First-principles data

CdZn4S5 [P3m1], biaxially strained by +1% in the (0001) plane; GGA-PBEsol; volume 20.5 Å³ per atom